Simulation summary

Formula, Space group, System, lab value, Method, Remark, Result
Al4PAs3, Amm2, -, -, DFT-PBEsol, doubtful, average ε_∞ 9.187; directionally averaged long-wavelength refractive index 3.031
calcite-type AlBO3, R-3c, -, -, DFT-PBE, -, average ε_∞ 3.181; directionally averaged long-wavelength refractive index 1.784; optical anisotropy Δn (n_e − n_o) -0.082
Al2GaBAs4, Pmm2, -, -, DFT-PBEsol, doubtful, average ε_∞ 11.87; directionally averaged long-wavelength refractive index 3.446
rock-salt CsCl, Fm-3m, -, CsCl (Pm-3m): electronic permittivity 2.6 (square of refractive index), DFT-PBEsol, -, average ε_∞ 2.500
Si5C4Ge, I-4, -, -, DFT-PBE, doubtful, average ε_∞ 9.725; directionally averaged long-wavelength refractive index 3.118
Mg2LaTe3F, P-6m2, +2.4% biaxial strain in the (0001) plane, -, DFT-PBEsol, doubtful, average ε_∞ 8.639
NaAgPdH4, P42/mmc, -, -, DFT-PBE, doubtful, average ε_∞ 5.523
Al8P3As5, Pm, -3.6% [001] uniaxial strain, -, DFT-PBEsol, doubtful, average ε_∞ 9.048; directionally averaged long-wavelength refractive index 3.008